Simulation summary

[r2SCAN with HSE06 band edges] CuYS2 in Pnma, Sm_Y center, Δμ at the growth limit of lowest defect ΔHf: E_f(q = 0, EF = E_VBM) = 0.23 eV, E_f(q = -1, EF = E_VBM) = 3.19 eV, E_f(q = -2, EF = E_VBM) = 6.21 eV